{"formula": "wurtzite AlN", "case": "nearest-neighbor Hf_Al–Sc_Al pair, charge 0, spin 1/2, about C1 symmetry, nucleus: N with 2 Al at 1.83 to 1.85 Å, 1 Hf at 2.02 Å and 1 Sc at 2.07 Å, 2.07 Å from the atom with the most spin", "xc": "r2SCAN on HSE06 geometries", "quadrupolar coupling constant CQ for nitrogen-14 [MHz]": 0.91, "integrated spin magnetization in the atom's Voronoi volume [electrons]": 0.049}
{"formula": "β-Si3N4", "case": "Pd_Si defect, charge -2, spin 1, about Cs symmetry, nucleus: N with 3 Si at 1.74 to 1.76 Å, 3.0 Å from the atom with the most spin", "xc": "r2SCAN on HSE06 geometries", "quadrupolar coupling constant CQ for nitrogen-14 [MHz]": -2.23, "integrated spin magnetization in the atom's Voronoi volume [electrons]": 0.035}
{"formula": "wurtzite GaN", "sg": "P63mc", "case": "Ca on Ga's site next to Mg on Ga's site, charge -1, spin 1/2, about Cs symmetry, nucleus: N with 2 Ga at 1.93 Å, 1 Mg at 2.09 Å and 1 Ca at 2.23 Å, with the most spin", "xc": "r2SCAN on HSE06 geometries", "quadrupolar coupling constant CQ for nitrogen-14 [MHz]": 4.16, "integrated spin magnetization in the atom's Voronoi volume [electrons]": 0.736}
{"formula": "h-BN", "sg": "P6_3/mmc, hexagonal", "case": "nearest-neighbor O_N–Vac_B pair, at the measured lattice, charge 0, spin 1, about C2v symmetry, nucleus: N with 3 B at 1.44 to 1.45 Å, 2.37 Å from the atom with the most spin, mean of 2 alike", "xc": "r2SCAN on HSE06 geometries", "quadrupolar coupling constant CQ for nitrogen-14 [MHz]": -0.27, "integrated spin magnetization in the atom's Voronoi volume [electrons]": 0.047}